{"compound": "AuPd₇", "space_group": "Fm3̄m", "system": "Zn substitutional on Pd (Zn_Pd) (next to 2 Au and 10 Pd), 1 in 28", "method": "r2SCAN+rVV10", "D(E) averaged from about 0.4 eV below to about 0.4 eV above EF [states/eV per atom]": 1.348}
{"compound": "Ti2Nb4Co7", "space_group": "R3m", "system": "Ta substituting for Ti (15-fold site), 1 in 8", "method": "r2SCAN", "D(E) averaged from about 0.4 eV below to about 0.4 eV above EF [states/eV per atom]": 1.064, "spin polarization around the Fermi energy [%]": -5.34, "max. atomic spin moment ms [μB]": 1.836}
{"compound": "ScIr2In", "space_group": "P4/mmm", "system": "neutral Ir vacancy, 32-atom cell", "method": "r2SCAN", "D(E) averaged from about 0.4 eV below to about 0.4 eV above EF [states/eV per atom]": 0.278}
{"compound": "Co₄Fe₃Ge", "space_group": "P4/mmm", "system": "Cu substitutional on Co (Cu_Co), 1 in 16", "method": "r2SCAN+rVV10", "D(E) averaged from about 0.4 eV below to about 0.4 eV above EF [states/eV per atom]": 0.335, "spin polarization around the Fermi energy [%]": -10.01, "net magnetic moment of the simulation cell (spin only) [μB]": 61.21, "max. atomic spin moment ms [μB]": 3.157}
{"compound": "Hf₈C₄N₃", "space_group": "C2/m", "method": "r2SCAN+D3(BJ)", "D(E) averaged from about 0.4 eV below to about 0.4 eV above EF [states/eV per atom]": 0.228}
{"compound": "Ga₇Ag", "space_group": "Fm3̄m", "system": "neutral C interstitial (Cᵢ), 32-atom cell", "method": "LDA", "D(E) averaged from about 0.4 eV below to about 0.4 eV above EF [states/eV per atom]": 0.393}
{"compound": "Zn₃CoPt₄", "space_group": "Fmmm", "method": "r2SCAN", "D(E) averaged from about 0.4 eV below to about 0.4 eV above EF [states/eV per atom]": 0.431, "spin polarization around the Fermi energy [%]": -41.73, "max. atomic spin moment ms [μB]": 2.153}
{"compound": "GaV₂Ti₂S₈", "space_group": "Imm2", "system": "Hf substitutional on Ti (Hf_Ti), 1 in 4", "method": "PBEsol", "D(E) averaged from about 0.4 eV below to about 0.4 eV above EF [states/eV per atom]": 0.479, "spin polarization around the Fermi energy [%]": -2.32, "net magnetic moment of the simulation cell (spin only) [μB]": 1.91, "max. atomic spin moment ms [μB]": 0.440}
{"compound": "Ni₆TiGe", "space_group": "P4/mmm", "system": "neutral Ge vacancy (V_Ge), 32-atom cell", "method": "r2SCAN+rVV10", "D(E) averaged from about 0.4 eV below to about 0.4 eV above EF [states/eV per atom]": 0.780}
{"compound": "Sb₂AsTeSe", "space_group": "C2/m", "method": "HSE06+D3(BJ)", "D(E) averaged from about 0.4 eV below to about 0.4 eV above EF [states/eV per atom]": 0.090}
{"compound": "Ir₃MoTi₄", "space_group": "Fmmm", "method": "r2SCAN", "D(E) averaged from about 0.4 eV below to about 0.4 eV above EF [states/eV per atom]": 0.566}
{"compound": "Ti₆Hf₂C₅", "space_group": "Cm", "system": "neutral C vacancy (V_C) (site 1 of 4), 26-atom cell", "method": "r2SCAN", "D(E) averaged from about 0.4 eV below to about 0.4 eV above EF [states/eV per atom]": 0.574}